DFT results

According to HSE06 on r2SCAN geometries, an H atom (neighbours Ga at 1.60 Å (which has 4 O), In at 2.31 Å (5 O); nearest O at 2.58 and 2.63 Å) at an O vacancy holding one H (charge +1; as H on metal; the missing O was bonded to 2 In and 2 Ga; nearest metals Ga at 1.9 Å, Ga at 2.4 Å, In at 2.4 Å, In at 2.8 Å and In at 3.4 Å) in amorphous oxide with a metal composition of In:Ga:Zn = 2:3:1 (remark: such values missed their lab check, which had only other elements; a learned potential made the glass) has a C_Q(²H) of 0.067 MHz and an asymmetry ηQ of the quadrupole coupling tensor of 0.17.
According to r2SCAN, an H atom (neighbours Zn at 1.61 Å (which has 3 O), Ga at 1.76 Å (4 O); nearest O at 2.36 and 2.46 Å) at interstitial H (charge -1; as H on metal; nearest metals Zn at 1.6 Å, Ga at 1.8 Å, Zn at 2.9 Å, Ga at 3.0 Å and Ga at 3.3 Å) in amorphous oxide with a metal composition of In:Ga:Zn = 1:1:2 (remark: such values missed their lab check, which had only other elements; a learned potential made the glass; usually not the lowest form at this charge; includes a lasting rearrangement of the glass) has a C_Q(²H) of 0.087 MHz and an asymmetry ηQ of the quadrupole coupling tensor of 0.13.